Computed values

Task: estimate the r²SCAN result for WSnO5 (Cc) (pressure: 4 GPa) (remark: doubtful).
Answer: conduction-band effective mass 1.39 mₑ